Simulation summary

With r2SCAN, we obtain for a dilute solid solution of titanium in YGa₂ (space group P6/mmm) a heat of solution of Ti on Y's site of -0.06 eV, a heat of solution of Ti on Y's site at saturation of 1.30 eV, a change of volume by one atom of Ti on Y's site of -10.5 Å³ and a binding energy of Ti on Y's site with a vacancy of 0.21 eV.

Calculations on a dilute solid solution of titanium in AlB2-type YB₂ (space group P6/mmm) with r2SCAN yield a heat of solution of Ti on Y's site of -0.34 eV, a heat of solution of Ti on Y's site at saturation of 1.19 eV, a change of volume by one atom of Ti on Y's site of -10.7 Å³ and a binding energy of Ti on Y's site with a vacancy of -0.29 eV.